Computed values

| Crystal | Symmetry | Case | Theory | Remark | Substitution energy E_sub [eV] |
|---|---|---|---|---|---|
| LaScPd₆ | P4/mmm, no. 123 | point defect In_{Pd} (next to 8 Pd and 4 Sc), substituted fraction x = 1/24 | GGA-PBEsol | doubtful | -1.00 |
| Sc2AuAg3 | P4mm | In substituting for Au, 1 in 4 | PET-MAD-S 1.6 (machine-learned potential) | - | 0.85 |
| V₅Se₄ | I4/m, no. 87 | point defect Rh_{V} (12-fold site), substituted fraction x = 1/15 | r2SCAN-L | doubtful: it includes the strain energy of another functional's geometry | 1.05 |
| RhPtSi | F4̄3m, no. 216 | point defect Al_{Pt}, substituted fraction x = 1/8 | HSE | - | 0.59 |
| Li₂BeSiTe₄ | I4̄, no. 82 | point defect Zn_{Li} (site 1 of 2), substituted fraction x = 1/8 | PET-OMat-S+D3(BJ) (machine-learned potential) | - | 1.43 |
| Ba₂PtCu | R3m, no. 160 | point defect Zr_{Ba} (site 1 of 2), substituted fraction x = 1/14 | vdW-DF3-opt1 | doubtful: it includes the strain energy of another functional's geometry | 1.12 |
| Ta2WSe4Te2 | P3m1 | S substituting for Te (site 1 of 2), 1 in 8 | r²SCAN | doubtful: it includes the strain energy of another functional's geometry | -1.30 |
| Pd2Si | P31m | Ni substituting for Pd (4-fold site), 1 in 18 | DFT-LDA | doubtful: it includes the strain energy of another functional's geometry | 0.24 |
| In2Si2O7 | C2/m | Hg substituting for In, 1 in 6 | MACE-MPA-0 (machine-learned potential) | - | 4.23 |
| Y₂PtPd₃In₂ | P3m1, no. 156 | point defect Pb_{In} (next to 6 Pd), substituted fraction x = 1/8 | N12 | doubtful: it includes the strain energy of another functional's geometry | 0.51 |
| CsLaTe₂ | R3̄m, no. 166 | point defect Bi_{Te}, substituted fraction x = 1/14 | HSE | - | 2.82 |
| ordered Ga₀.₇₅Al₀.₂₅P | I2₁2₁2₁, no. 24 | point defect Pb_{Al}, substituted fraction x = 1/4 | optB88-vdW | doubtful: it includes the strain energy of another functional's geometry | 3.05 |
| Sn₂InSbSe₅ | P2₁, no. 4 | point defect Al_{Sn} (2-fold site), substituted fraction x = 1/8 | HSE | doubtful: it includes the strain energy of another functional's geometry | 0.00 |
| TiCuAl₆ | P4/mmm, no. 123 | point defect Mg_{Ti}, substituted fraction x = 1/4 | BLYP | doubtful: it includes the strain energy of another functional's geometry | 1.02 |
| α-yttrium dicarbide | - | point defect Hf_{Y}, substituted fraction x = 1/8 | r2SCAN+SOC | - | 1.22 |
| Ca₂PtGe₂ | C2/m, no. 12 | point defect Sb_{Ge} (4-fold site), substituted fraction x = 1/12 | GGA-PBEsol | - | -0.10 |
| orthorhombic cadmium diphosphide | - | point defect Al_{Cd}, substituted fraction x = 1/8 | GGA-PBEsol | - | 0.35 |
| Zr6AuGa | Pm-3 | Zn substituting for Ga, 1 in 4 | MACE-MPA-0 (machine-learned potential) | - | 0.88 |
| rocksalt hafnium(IV) carbide | Fm3̄m, no. 225 | point defect Bi_{Hf}, substituted fraction x = 1/16 | r2SCAN+SOC | - | 8.79 |
| CuHgF₅ | C2/m, no. 12 | point defect Cd_{Cu}, substituted fraction x = 1/4 | optPBE-vdW | doubtful: it includes the strain energy of another functional's geometry | -0.66 |
| Pd5GaP | P4/mmm | In substituting for Ga, 1 in 4 | r2SCAN+D3(BJ)+SOC | doubtful: it includes the strain energy of another functional's geometry | -0.06 |
| Si₈CGe₇ | Pm, no. 6 | point defect Ga_{Si} (site 3 of 8), substituted fraction x = 1/16 | GGA-PBEsol | - | 0.47 |
| ZrTaCo₄ | F4̄3m, no. 216 | point defect Ir_{Co}, substituted fraction x = 1/16 | HSE | doubtful: it includes the strain energy of another functional's geometry | -1.47 |
| Zr₃CN₂ | P6̄m2, no. 187 | point defect O_{N} (site 1 of 2), substituted fraction x = 1/12 | BEEF-vdW | doubtful: it includes the strain energy of another functional's geometry | -2.08 |
| NiCu₂Al₃ | P4/mmm, no. 123 | point defect Au_{Cu}, substituted fraction x = 1/8 | r2SCAN+rVV10 | - | 0.07 |
| Ti2FeIr2PdAl2 | P-4m2 | In substituting for Ir (8-fold site), 1 in 8 | r²SCAN | - | 3.17 |
| Sn₂GeS₂Se₄ | P3m1, no. 156 | point defect Bi_{Sn} (next to 3 S and 3 Se), substituted fraction x = 1/8 | r2SCAN+D3(BJ)-ATM | - | 1.32 |
| Ba2LaTaO6 | R-3 | Hf substituting for La, 1 in 4 | MACE-MPA-0 (machine-learned potential) | - | -0.18 |
| V₃Mo | Fm3̄m, no. 225 | point defect Ti_{Mo}, substituted fraction x = 1/8 | r²SCAN | - | 0.51 |
| magnesium indate | Imma, no. 74 | point defect Pb_{In} (6-fold site), substituted fraction x = 1/8 | HSE | doubtful: it includes the strain energy of another functional's geometry | 3.15 |
| TaCr2 | Fd-3m | Mn substituting for Ta, 1 in 8 | PET-OMat-S (machine-learned potential) | - | 1.20 |
| MgCu₂SiS₂Se₂ | Fmm2, no. 42 | point defect Sb_{Si}, substituted fraction x = 1/4 | GGA-PBEsol | - | 2.06 |